With r2SCAN on HSE06 geometries, we obtain for a Mn–As defect pair (Mn_Ga–As_N) in wurtzite GaN (space group P63mc) (charge -1, spin 5/2, about C3v symmetry, nucleus: Ga with 3 N at 1.94 to 1.95 Å and 1 As at 2.25 Å, 3.84 Å from the atom with the most spin, mean of 3 alike) (remark: the isotropic part lacks core polarization; in a test radical the isotropic part was over 25% off the all-electron value) a ⁶⁹Ga isotropic hyperfine coupling of 12.4 MHz and an anisotropic part (A∥ − a_iso)/2 of the ⁶⁹Ga hyperfine interaction of 0.82 MHz. Calculations on Re on Ga's site in β-Ga2O3 (space group C2/m) (charge +2, spin 1, on the Ga site with 6 O at a mean 2.00 Å, about C1 symmetry, nucleus: Ga with 6 O at 1.90 to 2.19 Å, 3.18 Å from the atom with the most spin) with DD-PBE0 on HSE06 geometries (remark: the isotropic part lacks core polarization) yield a ⁶⁹Ga isotropic hyperfine coupling of 43.9 MHz and an anisotropic part (A∥ − a_iso)/2 of the ⁶⁹Ga hyperfine interaction of 1.65 MHz.